Computed values

With r²SCAN+rVV10, we obtain for monoclinic CdC4N2H4Cl2 in C2/m a mean Bader basin volume (Cd) of 15.4 Å³, a mean Bader basin volume (C) of 9.6 Å³, a mean Bader basin volume (N) of 13.6 Å³, a mean Bader basin volume (H) of 5.6 Å³ and a mean Bader basin volume (Cl) of 30.3 Å³. With r²SCAN+rVV10, we obtain for orthorhombic C4H5NO3 in P212121 a mean Bader basin volume (C) of 7.0 Å³, a mean Bader basin volume (H) of 5.0 Å³, a mean Bader basin volume (O) of 17.2 Å³ and a mean Bader basin volume (N) of 10.1 Å³. With r²SCAN, we obtain for Zr3AlN in Cmcm a mean Bader basin volume (Zr) of 16.6 Å³, a mean Bader basin volume (Al) of 25.2 Å³ and a mean Bader basin volume (N) of 12.5 Å³. With r²SCAN+rVV10, we obtain for hexagonal FLaSe in P63/mmc a mean Bader basin volume (La) of 20.7 Å³, a mean Bader basin volume (Se) of 39.5 Å³ and a mean Bader basin volume (F) of 15.0 Å³. Calculations on monoclinic Ge4La3Pd2 in C2/m with r²SCAN yield a mean Bader basin volume (La) of 22.6 Å³, a mean Bader basin volume (Pd) of 23.7 Å³ and a mean Bader basin volume (Ge) of 23.6 Å³. Calculations on tetragonal Ti5WZn4 in P4/mmm with r²SCAN yield a mean Bader basin volume (Ti) of 11.6 Å³, a mean Bader basin volume (W) of 22.4 Å³ and a mean Bader basin volume (Zn) of 18.9 Å³. Calculations on hilgardite-type B5BrCa2O9 with r²SCAN yield a mean Bader basin volume (Ca) of 12.9 Å³, a mean Bader basin volume (B) of 1.3 Å³, a mean Bader basin volume (O) of 14.2 Å³ and a mean Bader basin volume (Br) of 37.8 Å³. With r²SCAN+rVV10, we obtain for triclinic NH4Sb(PO4)F·H2O in P-1 a mean Bader basin volume (N) of 17.2 Å³, a mean Bader basin volume (H) of 2.3 Å³, a mean Bader basin volume (Sb) of 20.3 Å³, a mean Bader basin volume (P) of 2.8 Å³, a mean Bader basin volume (O) of 16.6 Å³ and a mean Bader basin volume (F) of 12.7 Å³.